DFT results

Calculations on TiSi2C3 (space group P3m1) (under biaxial strain of -0.5% in the (10-10) plane) with PET-OMAD-S+D3(BJ) (machine-learned potential) yield a directionally averaged lattice thermal conductivity κL at 300 K of 118.7 W m-1 K-1, a lattice thermal conductivity perpendicular to the c axis at 300 K of 150.9 W m-1 K-1, a lattice thermal conductivity parallel to c (300 K) of 54.21 W m-1 K-1 and a κl,avg (300 K, no isotope scattering) of 133.7 W m-1 K-1. Calculations on TaAlPb2O6 (space group Fm-3m) (at p = 1.5 GPa) with HSE06 yield a frequency of the lowest Γ-point optical mode (negative values denote imaginary frequencies) of 22.43 cm⁻¹. With r2SCAN, we obtain for PdPtFeNb (space group I-4m2) a formation energy from the elements of -0.3 eV per atom. With PET-MAD-S 1.6 (machine-learned potential), we obtain for AlAg2Pd2 (space group I4/mmm) a C44 of 63.07 GPa, a Hill-averaged Poisson ratio of 0.328, a speed of sound (longitudinal, polycrystalline) of 4.212 km s⁻¹, a transverse wave speed cT in a polycrystalline solid of 2.131 km s⁻¹ and an elastic-constant Debye temperature TD of 284.6 K. Calculations on MgBaSrPAs (space group Cmc21) with r2SCAN+D3(BJ) yield a theoretical E_gap of 1.3 eV. With TASK, we obtain for CdHgZn2Te2Se2 (space group Cm) a harmonic mean of the directional hole effective masses of 0.268 m_0. With MACE-MPA-0 (machine-learned potential), we obtain for SnBa3O (space group Imma) a formation energy from the elements of -1.4 eV per atom. With GLLB-SC, we obtain for 3C-silicon carbide (space group F-43m) (under biaxial strain of +0.5% in the (111) plane) a theoretical smallest direct gap of 5.552 eV. In experiments on unstrained SiC (3C, F-43m), the smallest direct gap is 6.0 eV (298 K). With MS-B86bl, we obtain for Pt4VMnMo2 (space group Cmmm) (remark: doubtful) a total magnetic moment per atom of 0.3 μB/atom. Calculations on BiOsNb (space group F-43m) with HSE12 yield a bulk elastic modulus of 195 GPa. With r2SCAN, we obtain for Pb5S3Se2 (space group C2/m) a formation energy from the elements of -0.7 eV per atom. With PBEsol, we obtain for CsZnAs (space group P-6m2) a frequency of the lowest Γ-point optical mode (negative values denote imaginary frequencies) of 61.04 cm⁻¹, a directionally averaged lattice thermal conductivity κL at 300 K of 2.689 W m-1 K-1, a lattice thermal conductivity perpendicular to the c axis at 300 K of 3.244 W m-1 K-1, a lattice thermal conductivity parallel to c (300 K) of 1.578 W m-1 K-1 and a κl,avg (300 K, no isotope scattering) of 2.719 W m-1 K-1. Calculations on PtNb4 (space group C2/m) with SG4 yield a formation energy from the elements of -0.2 eV per atom. With GFN1-xTB (tight binding), we obtain for GaO (space group Imm2) (-0.5% uniaxial strain along [010]) a volume per atom of 17 Å³ per atom. Calculations on Ge3Al5 (space group Cmmm) with HSE06 (remark: doubtful: it relaxed to a cell whose proportions differ from the given one's by over 8%) yield a formation energy from the elements of 0.2 eV per atom. Calculations on SrMn2As2 (space group I4/mmm) (at 0.5 GPa) with MS-PBEl yield a total magnetic moment per atom of 0.0 μB/atom. With PBE0, we obtain for Ca2SeF2 (space group Fmmm) a theoretical E_gap of 4.3 eV. Calculations on MnFr2I2Cl4 (space group I4/mmm) (+1% biaxial strain in (001), no Poisson relaxation) with HSE06 yield a highest spin moment of any atom of 3.737 Bohr magnetons, a strain energy Es of -37.77 meV atom⁻¹ and an avg. in-plane stress (+ = tension) of 0.280 GPa. Calculations on wurtzite-derived Zn2PN3 (+1% uniaxial deformation along [100]) with r2SCAN yield a strain energy Es of 0.907 meV atom⁻¹ and a tension-positive uniaxial stress of 2.791 GPa. Calculations on ZnIn2GeO6 (space group R-3) with vdW-DF (remark: doubtful: it includes the strain energy of another functional's geometry) yield a formation energy from the elements of -1.5 eV per atom. Calculations on platinum disulfide (space group Fd-3m) with LDA yield a theoretical smallest direct gap of 1.248 eV. Calculations on MoTi3Si2Ge2 (space group Pmm2) with PBEsol yield a formation energy from the elements of -0.5 eV per atom. With optB88-vdW, we obtain for CaCsH2F (space group P4/mmm) a harmonic mean of the directional hole effective masses of 0.757 m_0. Calculations on Cu3PdLa2 (space group Pmm2) with PBEsol yield a bulk elastic modulus of 81 GPa. Calculations on La2LiCuSi2 (space group P-6m2) with MACE-MPA-0 (machine-learned potential) yield a Hill-averaged shear modulus GH of 33.97 GPa, an E_Hill of 84.89 GPa, a C11 of 122.6 GPa, a C12 of 28.80 GPa, a C13 of 42.83 GPa and a C33 of 59.12 GPa. With HISS, we obtain for SnCoCl5F (space group P1) (at p = 0.5 GPa) a volume per atom of 21 Å³ per atom. With r2SCAN, we obtain for InTi2Mo (space group P4/mmm) a DOS near EF (about ±0.2 eV) of 0.656 states/eV per atom, an average Fermi velocity of 3.266 10⁵ m/s, a direction-averaged ωp of 3.688 eV, an unscreened plasma energy in the basal plane of 3.795 eV, a Drude plasma energy ħω_p along the c axis of 3.463 eV and an orientationally averaged ρλ figure of merit of 14.73 10⁻¹⁶ Ω m². Calculations on PdKCsSi2 (space group P-6m2) with r2SCAN yield a theoretical E_gap of 0.6 eV. Calculations on V2MoPd (space group P4/nmm) (on the lattice of V2MoAu) with r2SCAN yield a phonon-limited basal-plane resistivity at 300 K of 21.30 micro-ohm cm, a phonon-induced electrical resistivity in the c direction at 300 K of 48.45 micro-ohm cm, an e-ph coupling constant of 0.439 and an average distance an electron travels between collisions at 300 K of 6.172 nm. Calculations on AlB2N3 (space group Cm) with HSE06+BSE yield an EB of the lowest-lying direct exciton of 0.373 eV, an energy of the first bright exciton of 4.217 eV and a n_BSE(589 nm) of 2.302. With HSE06, we obtain for Ag5Cd (space group P4/mmm) a theoretical E_gap of 0.0 eV. With PBEsol, we obtain for SrPbP (space group P4/nmm) (at 3 GPa) a DOS near EF (about ±0.2 eV) of 0.249 states/eV per atom.